Calculated properties

Task: estimate the PBEsol on HSE06 geometries result for F on O's site next to La on Zr's site in ZrSiO4 (I41/amd) (charge +1, spin 1/2, about C1 symmetry, nucleus: O with 1 Si at 1.60 Å, 1 Zr at 2.14 Å and 1 La at 2.45 Å, 2.43 Å from the atom with the most spin) (remark: the defect's images may have set the spin's place).
Answer: isotropic ¹⁷O hyperfine coupling a -2.69 MHz, axial ¹⁷O hyperfine coupling b (A∥ = a + 2b) -16.5 MHz, quadrupole coupling eQVzz/h of ¹⁷O 3.32 MHz and net spin on the atom (in its Voronoi cell) 0.099 electrons

Task: estimate the hybrid DFT (HSE06) result for the (Ti_Hf–Zr_Hf) defect complex in ferroelectric orthorhombic hafnium oxide (charge +1, spin 1/2, about C1 symmetry, nucleus: O with 3 Hf at 2.05 to 2.15 Å, 2.71 Å from the atom with the most spin) (remark: a lower, rearranged state exists; the electron may be partly the host's own).
Answer: isotropic ¹⁷O hyperfine coupling a -5.85 MHz, axial ¹⁷O hyperfine coupling b (A∥ = a + 2b) -6.45 MHz, quadrupole coupling eQVzz/h of ¹⁷O 1.08 MHz, field-gradient asymmetry η 0.67, net spin on the atom (in its Voronoi cell) 0.035 electrons and net s spin on the atom (in its PAW sphere) 0.001 electrons

Q: What does hybrid DFT (HSE06) give for Zn_Ge in rutile germanium dioxide (No. 136) (charge +1, spin 3/2, about C2h symmetry, nucleus: O with 3 Ge at 1.89 to 1.90 Å, 2.62 Å from the atom with the most spin, mean of 4 alike)?
A: The isotropic ¹⁷O hyperfine coupling a is -1.34 MHz, the axial ¹⁷O hyperfine coupling b (A∥ = a + 2b) is -1.98 MHz, the quadrupole coupling eQVzz/h of ¹⁷O is 7.66 MHz, the field-gradient asymmetry η is 0.16, the net spin on the atom (in its Voronoi cell) is 0.032 electrons and the net s spin on the atom (in its PAW sphere) is 0.001 electrons.

Q: What does DD-PBE0 on HSE06 geometries give for the (Cu_Zn–Si_Zn) defect complex in ZnO (zinc oxide) (charge +2, spin 1/2, about C1 symmetry, nucleus: O with 4 Zn at 1.96 to 1.98 Å, 4.88 Å from the atom with the most spin)?
A: The isotropic ¹⁷O hyperfine coupling a is -1.35 MHz, the axial ¹⁷O hyperfine coupling b (A∥ = a + 2b) is -0.67 MHz, the quadrupole coupling eQVzz/h of ¹⁷O is -0.26 MHz and the net spin on the atom (in its Voronoi cell) is 0.003 electrons.